{"compound": "VGaFe2", "space_group": "P4/mmm", "method": "DFT-r2SCAN", "remark": "without LO-TO splitting", "ω_max(Γ) [cm^-1]": 333}
{"compound": "Ca3Sn2PbTe6", "space_group": "C2/m", "method": "DFT-PBEsol", "ΔHf [eV atom⁻¹]": -1.0}
{"compound": "Al6Ga2Ru", "space_group": "P-62m, #189", "method": "optB86b-vdW", "average DOS within approximately ±0.2 eV of the Fermi level [states/eV per atom]": 0.284}
{"compound": "ordered InAs0.5P0.25Sb0.25", "space_group": "I-4, #82", "system": "(001)-plane biaxial strain: +2%", "method": "sX-LDA", "E_strain [meV per atom]": 5.603, "mean in-plane stress σ∥ (positive = tensile) [GPa]": 1.562}
{"compound": "ordered BaScAs0.5P0.5", "space_group": "Imma, #74", "method": "PET-OMAD-S (machine-learned potential)", "atomic volume [Å³/atom]": 32}
{"compound": "PbGaIO6", "space_group": "P312, #149", "method": "DFT-PBEsol", "ΔHf [eV atom⁻¹]": -1.1}
{"compound": "KAgO2", "space_group": "C2/c", "system": "+1% biaxial strain in the (001) plane", "method": "DFT-r2SCAN", "remark": "without LO-TO splitting", "ω_max(Γ) [cm^-1]": 595}
{"compound": "MoSi4C5", "space_group": "P3m1, #156", "method": "DFT (LDA)", "atomic volume [Å³/atom]": 11}
{"compound": "Y2IrSi", "space_group": "Amm2", "system": "-2% uniaxial strain along [001]", "method": "DFT-r2SCAN", "longest center-to-vertex distance in the Ir coordination polyhedron [Å]": 2.465, "mean strain normal to the load axis [%]": 0.786}
{"compound": "PbPdF6", "space_group": "R-3, #148", "system": "(0001)-plane biaxial strain: +1%", "method": "DFT-r2SCAN", "lattice constant c [Å]": 15.06, "ρ [g/cm³]": 5.681, "⟨dNN⟩ [Å]": 1.986, "min. Pb–1NN distance [Å]": 2.460, "longest center-to-vertex distance in the Pb coordination polyhedron [Å]": 2.460, "strain perpendicular to the (0001) plane [%]": -0.738}
{"compound": "Cd2HgS3", "space_group": "P3m1", "method": "DFT (LDA)", "atomic volume [Å³/atom]": 24}
{"compound": "In4ZnP4Se", "space_group": "R3m, #160", "method": "DFT-PBEsol", "remark": "without LO-TO splitting", "ω_max(Γ) [cm^-1]": 350}
{"compound": "AlAuMg2Te4", "space_group": "I-42m, #121", "method": "PET-OMAD-S (machine-learned potential)", "remark": "without LO-TO splitting", "ω_max(Γ) [cm^-1]": 300}
{"compound": "Mg3VSe4", "space_group": "P-43m, #215", "method": "PET-OMat-S (machine-learned potential)", "bulk modulus B0 [GPa]": 19}
{"compound": "YCa2S3", "space_group": "P-3m1, #164", "system": "[0001] axis strained uniaxially by -3%", "method": "DFT-PBEsol", "atomic volume [Å³/atom]": 21}
{"compound": "ordered In0.5Al0.5Ag3", "space_group": "P4/mmm, #123", "method": "r2SCAN+D3(BJ)", "average DOS within approximately ±0.2 eV of the Fermi level [states/eV per atom]": 0.271}